Computed values

Formula & Space group & Case & Theory & Surface energy [J/m2] \\
\hline
CaBeO2(110) surface & P212121 & - & r²SCAN & 0.86 \\
BiScS3 & R3c & (0001) surface & r²SCAN & 0.55 \\
Sc6SiSe5 & C2/m & (10-1) surface & r²SCAN & 0.62 \\
ZnAuGaS3 & Cm & (001) surface & r2SCAN+rVV10 & 0.43 \\